Computed values

NaHgSe in No. 12 (uniaxially strained by -1% along [001]) was studied in GGA-PBEsol, where its longest Hg bond length in the first coordination shell equals 2.611 Å and its average transverse strain equals 0.283 %.

HgZnSeTe in No. 31 (uniaxially strained by -1% along [100]) was studied in r2SCAN meta-GGA, where its longest Hg bond length in the first coordination shell equals 2.813 Å and its average transverse strain equals 0.317 %.

Hg3BiI3 in No. 6 (uniaxially strained by -3% along [010]) was studied in r2SCAN meta-GGA, where its longest Hg bond length in the first coordination shell equals 3.212 Å and its average transverse strain equals 1.307 %.